Computed values

The (01-1) surface of Li12Mo6O23Se (P1) was studied in r2SCAN, where its surface energy equals 0.4 J/m².
Within r²SCAN+rVV10, a (100)-oriented Zr3Hf3O10Se2 surface (Pc, monoclinic) is found to have a surface energy of 0.3 J/m².